1. CuGaW2O6 in R3, No. 146, (0001) plane strained biaxially by +1.6%: r2SCAN+SOC D(E) averaged from about 0.2 eV below to about 0.2 eV above EF 0.541 states/eV per atom, elastic strain energy 4.910 meV/atom, mean in-plane stress σ∥ (positive = tensile) 4.419 GPa
2. ordered NbW0.5Mo0.5 in C2/m, No. 12: DFT-PBEsol D(E) averaged from about 0.2 eV below to about 0.2 eV above EF 0.622 states/eV per atom, Fermi-surface average of vF 7.227 10⁵ m/s, arithmetic mean of the Voigt and Reuss shear moduli 87.56 GPa, Young's modulus (Voigt–Reuss–Hill average) 234.4 GPa, free-carrier plasma energy averaged over all directions 8.141 eV, mean ρ0 × λ over crystal directions 6.556 10⁻¹⁶ Ω m²
3. LaScGa2 in P4/mmm, No. 123, +1% strain along [001], no Poisson relaxation: r2SCAN+SOC D(E) averaged from about 0.2 eV below to about 0.2 eV above EF 0.562 states/eV per atom, Fermi-surface average of vF 4.099 10⁵ m/s, elastic strain energy 0.803 meV/atom, uniaxial normal stress (compression negative) 1.183 GPa
4. ordered Ga0.25Al0.75 in C2/m, No. 12: SCAN D(E) averaged from about 0.2 eV below to about 0.2 eV above EF 0.378 states/eV per atom, Fermi-surface average of vF 12.70 10⁵ m/s
5. TiW in Cmm2: DFT-r2SCAN D(E) averaged from about 0.2 eV below to about 0.2 eV above EF 1.253 states/eV per atom, free-carrier plasma energy averaged over all directions 4.721 eV, mean ρ0 × λ over crystal directions 8.564 10⁻¹⁶ Ω m²
6. Hf3Si2 in P4/mbm, No. 127: DFT (LDA) D(E) averaged from about 0.2 eV below to about 0.2 eV above EF 0.725 states/eV per atom
7. MnCoPtNi in Pmmm, No. 47, (001) plane strained biaxially by -0.75%: DFT-HSE06 D(E) averaged from about 0.2 eV below to about 0.2 eV above EF 0.255 states/eV per atom, spin polarization near EF -37.99 %, maximum site-projected spin moment 4.217 Bohr magnetons, elastic strain energy 0.876 meV/atom, mean in-plane stress σ∥ (positive = tensile) -1.181 GPa
8. LaZrGe in P4/nmm, No. 129: r2SCAN+SOC D(E) averaged from about 0.2 eV below to about 0.2 eV above EF 1.252 states/eV per atom
9. Hf2GaC in P63/mmc, No. 194: SOGGA D(E) averaged from about 0.2 eV below to about 0.2 eV above EF 0.284 states/eV per atom
10. AlRuPdIn in F-43m, No. 216: DFT-PBEsol D(E) averaged from about 0.2 eV below to about 0.2 eV above EF 0.423 states/eV per atom, Fermi-surface average of vF 4.922 10⁵ m/s, arithmetic mean of the Voigt and Reuss shear moduli 49.69 GPa, Young's modulus (Voigt–Reuss–Hill average) 136.4 GPa, elastic constant C11 213.4 GPa, elastic constant C12 161.5 GPa
11. Mg6Cu2Pd in P-3m1: r2SCAN+SOC D(E) averaged from about 0.2 eV below to about 0.2 eV above EF 0.293 states/eV per atom
12. ZrAuAl in P63mc, on the lattice of ZrAuGa: HSEsol D(E) averaged from about 0.2 eV below to about 0.2 eV above EF 0.206 states/eV per atom
13. HfZrNbTe6 in P3m1, No. 156: HSE03 D(E) averaged from about 0.2 eV below to about 0.2 eV above EF 0.383 states/eV per atom
14. CoAuCu in P3m1, No. 156, (11-20) plane strained biaxially by +1%: HISS D(E) averaged from about 0.2 eV below to about 0.2 eV above EF 0.234 states/eV per atom, spin polarization near EF -9.18 %, maximum site-projected spin moment 2.004 Bohr magnetons, elastic strain energy -2.963 meV/atom, mean in-plane stress σ∥ (positive = tensile) 2.823 GPa
15. MnOsAl in P4/nmm, No. 129, uniaxially strained by -1% along [100]: DFT-PBEsol D(E) averaged from about 0.2 eV below to about 0.2 eV above EF 0.873 states/eV per atom, elastic strain energy 1.056 meV/atom, uniaxial normal stress (compression negative) -2.778 GPa
16. TiNi6In in P4/mmm, No. 123, with the lattice vectors of VNi6In: BEEF-vdW D(E) averaged from about 0.2 eV below to about 0.2 eV above EF 0.840 states/eV per atom
17. Ge3S2Se2Te2 in P3m1: rVV10 D(E) averaged from about 0.2 eV below to about 0.2 eV above EF 0.503 states/eV per atom
18. AgIn2BiS2 in I-4m2, No. 119: SCAN D(E) averaged from about 0.2 eV below to about 0.2 eV above EF 0.127 states/eV per atom
19. Mg3Pt3Ge in R-3m, No. 166: DFT-PBEsol D(E) averaged from about 0.2 eV below to about 0.2 eV above EF 0.409 states/eV per atom, elastic constant C11 180.2 GPa, elastic constant C12 118.3 GPa, elastic constant C13 71.38 GPa, elastic constant C33 179.6 GPa, elastic constant C44 21.91 GPa
20. Ba2AgCu in R3m, No. 160, -3% biaxial (11-20) strain at constant perpendicular cell length: r2SCAN+rVV10+SOC D(E) averaged from about 0.2 eV below to about 0.2 eV above EF 0.679 states/eV per atom, Fermi-surface average of vF 3.681 10⁵ m/s, elastic strain energy 9.176 meV/atom, mean in-plane stress σ∥ (positive = tensile) -1.375 GPa
21. MnIr5 in Cmmm: DFT (LDA) D(E) averaged from about 0.2 eV below to about 0.2 eV above EF 0.894 states/eV per atom, spin polarization near EF 18.57 %, maximum site-projected spin moment 2.246 Bohr magnetons
22. famatinite-type Cu3AsSe4, uniaxially strained by -0.8% along [001]: PBEsol+SOC D(E) averaged from about 0.2 eV below to about 0.2 eV above EF 0.302 states/eV per atom
23. MgHfPtZn in F-43m: DFT-HSE06 D(E) averaged from about 0.2 eV below to about 0.2 eV above EF 0.362 states/eV per atom, Fermi-surface average of vF 5.093 10⁵ m/s
24. CuNiGe4 in R-3m: DFT-HSE06 D(E) averaged from about 0.2 eV below to about 0.2 eV above EF 0.286 states/eV per atom, elastic constant C11 138.0 GPa, elastic constant C12 79.60 GPa, elastic constant C13 103.2 GPa, elastic constant C33 86.61 GPa, elastic constant C44 13.48 GPa